r2SCAN meta-GGA gives ordered W0.5Mo0.5N (P63/mmc) (-1.5% equibiaxial strain in (0001)) (remark: doubtful) a strain energy per atom of 11.93 meV/atom. DFT (PBE) gives Ca3Ag3P2As (P-6) a lattice parameter a of 7.130 Å, a lattice parameter c of 4.233 Å, a density of 5.173 g/cm3 and a ⟨d_NN⟩ of 2.784 Å. rev-vdW-DF2 predicts that Ge4SSe3 (Pm) (-2.4% biaxial strain in the (001) plane, other dimensions held) has a harmonic mean of the directional hole effective masses of 0.275 mₑ, a strain energy per atom of 9.357 meV/atom and an average in-plane normal stress (+ tensile, − compressive) of -2.803 GPa. DFT (PBEsol) predicts that LaBrCl2 (Pm) (uniaxial [100] strain of +3%) has a lattice parameter a of 7.726 Å, a b-axis length of 4.313 Å, a lattice parameter c of 7.625 Å, a density of 4.356 g/cm3, a ⟨d_NN⟩ of 2.945 Å and a distance from lanthanum to the closest atom in its first coordination shell of 2.895 Å. MACE-MPA-0 (machine-learned potential) predicts that intermetallic CoPd3 (P63/mmc) (under 4 GPa pressure) has an average volume per atom of 14.2 Å^3/atom. DFT (PBEsol) gives ordered Cd0.5Hg0.5S (P3m1) (+0.8% equibiaxial strain in (10-10)) an average volume per atom of 25.3 Å^3/atom. DFT (PBE) gives TiMo2SnS8 (C2/m) (-0.8% biaxial strain in the (001) plane) an average volume per atom of 20.6 Å^3/atom. DFT (PBE) gives Zn8S5Se3 (P3m1) an enthalpy of formation of -0.76 eV atom⁻¹.